Calculated properties

a-(SnO₂)₀.₇₆(In₂O₃)₀.₁₇(WO₃)₀.₀₇
functional: DFT (r2SCAN)
remark: a learned potential made the glass
static dielectric constant: 17.4

amorphous Si10Te90 oxide
functional: r2SCAN with HSE06's shift
remark: a learned potential made the glass
calculated E_Tauc: 3.59 eV
optical constant n at 633 nm: 2.151